Simulation summary

Calculations on an unsupported (100) nanosheet comprising 6 cationic layers of antipolar Pbca-Hf<sub>0.5</sub>Zr<sub>0.5</sub>O<sub>2</sub> (2 peroxo-type O adatom(s) per 27 Å² surface cell on each side, layer-by-layer Hf/Zr ordering, indices of the 10.0 × 5.2 × 5.1 Å bulk cell) with one-shot HSE06 on r2SCAN+rVV10 orbitals and geometries (remark: this method missed its lab check; the k-mesh can miss a band edge) yield an E<sub>vac</sub> − E<sub>VBM</sub>(bulk) averaged over both surfaces of 10.32 eV. With one-shot HSE06 on r2SCAN+rVV10 orbitals and geometries, we obtain for an unsupported (001) nanosheet comprising 6 cationic layers of antipolar Pbca-ZrO<sub>2</sub> (indexed on a 10.1 × 5.3 × 5.1 Å cell, bare, doped with 2 N for O and 1 O vacancy per 53 Å² cell, dopants in the outermost cation layer) (remark: not checked against measurements; includes a lasting rearrangement of the host; the k-mesh can miss a band edge) an ionization potential (IP) at the face nearest the dopants of 7.27 eV, an energy from the valence band maximum to the vacuum level at the far face of 6.94 eV, an electron affinity χ on the dopant side of 2.99 eV, an electron affinity of the far surface of 2.66 eV and a theoretical bandgap (counting any surface states) of 4.28 eV. With r2SCAN+rVV10, we obtain for a free-standing (010) film of 5 cation layers cut from monoclinic (P21/c) HfO2 (bare) (remark: the same calculation in HSE06 missed its lab check; the k-mesh can miss a band edge) an E<sub>vac</sub> − E<sub>VBM</sub>(bulk) averaged over both surfaces of 8.24 eV.